First-principles data

Within r2SCAN+U shifted to the HSE06 gap, CsInUBr6 (P-31c, no. 163) is found to have a long-wavelength index of refraction of 1.77, an ion-clamped dielectric constant of 3.13, an index of refraction at 589 nm of 1.84, a birefringence Δn at long wavelengths of 0.067, a Δn(589 nm) of 0.102 and a photon energy at which the direct absorption coefficient reaches 1 μm⁻¹ of 2.58 eV.
VGeSb (P4/nmm) was studied in r2SCAN meta-GGA, where its average Bader volume per V atom equals 11.1 Å3, its average Bader volume per Ge atom equals 17.0 Å3 and its average Bader volume per Sb atom equals 23.8 Å3.
Within r2SCAN+rVV10, ZrTeS (P6_3mc, no. 186) is found to have an EFG V_zz (S) of 0.65 ×10²¹ V/m², a η_Q(S) of 0.01, a magnitude of the S quadrupole coupling constant of 1.09 MHz and a highest nuclear quadrupole resonance frequency of sulfur of 0.544 MHz.
TlCaTeI (R3m, no. 160) was studied in r2SCAN+rVV10, where its volume equals 37.2 Å³/atom.
Within r2SCAN+rVV10, C10H10CoI (Cmcm) is found to have an energy separation between the two highest valence bands of 0.00 eV.
Li2ThP2 (P-3m1) was studied in r2SCAN shifted to the HSE06 gap, where its calculated absorption onset relative to the band gap equals 0.26 eV, its photon energy at which the direct absorption coefficient reaches 10 μm⁻¹ equals 2.14 eV, its 589 nm absorption coefficient due to k-conserving transitions equals 7.5 per μm and its ideal solar conversion efficiency of a 0.5 micron thick PV cell without phonon-assisted absorption equals 19.4 %.
Within r2SCAN+SOC, Cs2BaSrF6 (P2_1/c, no. 14) is found to have a spin-splitting energy ΔE (VB) of 0.00 meV, an α (VB spin splitting) of 0.00 eV Å, a conduction-band spin splitting of 0.00 meV and a conduction-band spin-splitting coefficient α of 0.00 eV Å.
TaNb2Mn9 (R-3m, no. 166) was studied in r2SCAN meta-GGA, where its calculated band gap in the presence of spin-orbit coupling equals 0.00 eV.
Ag2BeBr4 (I-42m, no. 121) was studied in r2SCAN+rVV10 shifted to the HSE06 gap, where its photon energy at which the direct absorption coefficient reaches 1 μm⁻¹ equals 3.76 eV, its calculated absorption onset relative to the band gap equals 0.04 eV, its photon energy at which the direct absorption coefficient reaches 10 μm⁻¹ equals 5.20 eV, its 589 nm absorption coefficient due to k-conserving transitions equals 0.00 per μm and its ideal solar conversion efficiency of a 0.5 micron thick PV cell without phonon-assisted absorption equals 0.4 %.
Within r2SCAN meta-GGA, MnSiON (Pca2_1, no. 29) is found to have a crystallographic density D_x of 4.19 g/cm^3.
Within r2SCAN meta-GGA, ZrCo4Pd (F-43m, no. 216) is found to have an electronic DOS at the Fermi energy of 1.04 per eV per atom.
C4H5N3S (P2_1/c, no. 14) was studied in r2SCAN+rVV10, where its E_f equals 0.10 eV per atom.
C2H2O4 (anhydrous oxalic acid) (P2_1/c, no. 14) was studied in r2SCAN+SOC, where its spin-splitting energy ΔE (VB) equals 0.00 meV, its α (VB spin splitting) equals 0.00 eV Å, its conduction-band spin splitting equals 0.00 meV and its conduction-band spin-splitting coefficient α equals 0.00 eV Å.
Within r2SCAN meta-GGA, La2Pt4Zn3In (P-4m2, no. 115) is found to have an E_f of -0.88 eV per atom.
Ba3Sr(C2O4)4 (P1, no. 1) was studied in r2SCAN meta-GGA, where its incompressibility equals 44 GPa.
Within r2SCAN meta-GGA, LaCo2Si4 (Pnma) is found to have a real part of the relative permittivity at 633 nm of 11 and a dielectric loss factor ε″ at 633 nm wavelength of 24.
Within r2SCAN meta-GGA, Cu3Si (Pmmm) is found to have a volume of 11.8 Å³/atom.
LaAg2Zn3 (Cmcm) was studied in r2SCAN meta-GGA, where its L* equals 84, its color coordinate a* equals -3, its CIELAB b* equals 7 and its CIELAB chroma equals 8.
K2LiGaBi2 (Ibam, no. 72) was studied in r2SCAN+rVV10, where its energy separation between the two highest valence bands equals 0.07 eV.
CaSc2Zn6 (P6/mmm, no. 191) was studied in r2SCAN meta-GGA, where its incompressibility equals 71 GPa.
NaTl3Be2F8 (P-3m1, no. 164) was studied in r2SCAN meta-GGA, where its calculated minimum direct energy gap equals 4.63 eV and its calculated band gap in the presence of spin-orbit coupling equals 4.34 eV.
Within r2SCAN meta-GGA, La2Zr3Zn2 (R3m, no. 160) is found to have a volume of 24.8 Å³/atom.
Within r2SCAN meta-GGA, Ti3Ni3Pt2 (Pmmm, no. 47) is found to have an average Bader volume per Ti atom of 9.6 Å3, an average Bader volume per Ni atom of 12.9 Å3 and an average Bader volume per Pt atom of 20.4 Å3.
Within r2SCAN meta-GGA, Sc3Zn2In (P4/mmm) is found to have an elastic modulus c11 of 117 GPa, an elastic modulus c12 of 57.0 GPa, an elastic modulus c13 of 64.2 GPa, an elastic modulus c33 of 108 GPa, an elastic modulus c44 of 68.9 GPa and an elastic modulus c66 of 71.9 GPa.